monoclinic ZrO2 (P21/c), Be on Zr's site, net spin 0 μB at charge 0 and 1 μB at charge -1, in a metastable form at charge -1
functional: DD-r2SCAN
remark: it has rearranged away from the named sites; the same atoms are lower as another defect; one charge is never the lowest (negative U); one vibration describes it poorly; such values missed their lab check
effective vibrational quantum ħΩ at charge 0 along the generalized coordinate Q between charge states 0 and -1: 104 meV
effective vibrational quantum ħΩ at charge -1 along the generalized coordinate Q between charge states 0 and -1: 41 meV